First-principles data

crystal  symmetry  system  theory  remark  electrical resistivity at 300 K [uOhm cm]  lab value
Hf2V2N3  Imm2  -  PBEsol  -  77.2  -
tetragonal Mg<sub>2</sub>Pd  I4/mcm, No. 140  -  r2SCAN  -  9.0  -
Co2HfSi2  I4/mmm  -3% biaxial strain in the (100) plane  r2SCAN  -  12.2  -
rhombohedral CaYS<sub>2</sub>  R-3m, No. 166  -  PBEsol  -  19.6  -
hexagonal TiNbSnC  P-6m2, No. 187  -  r2SCAN  -  31.8  -
monoclinic Ta<sub>2</sub>VGeSi<sub>5</sub>  C2, No. 5  -  PBEsol  -  39.6  -
hexagonal Zr<sub>6</sub>CuSi<sub>2</sub>  P-62m, No. 189  -  r2SCAN  -  89.3  -
rock-salt niobium carbide  -  (110) biaxial strain, ε = +2%  r2SCAN  doubtful  32.0  unstrained NbC (Fm-3m): resistivity 19 μΩ cm
orthorhombic AgTi  Cmme, No. 67  fixed MgTi cell  PBEsol  -  53.6  -
tetragonal WCu<sub>2</sub>Al  P4mm, No. 99  -  PBEsol  -  14.8  -
tetragonal Sc<sub>3</sub>Ni<sub>2</sub>Ga  P4/mmm, No. 123  -  PBEsol  -  23.2  -
cubic SrAu<sub>5</sub>  F-43m, No. 216  -  r2SCAN  -  31.2  -
TiAg2Sb  P4/mmm  -  PBEsol  -  22.1  -
orthorhombic TaWNb<sub>2</sub>C<sub>4</sub>  Pmm2, No. 25  -  PBEsol  -  50.0  -
tetragonal Ti<sub>4</sub>GaGe  P4/mmm, No. 123  -  PBEsol  -  53.2  -
C54 TiSi2  Fddd  +2% biaxial strain in the (010) plane  PBEsol  -  12.4  unstrained TiSi2 (Fddd): resistivity 16.7 μΩ cm (bulk)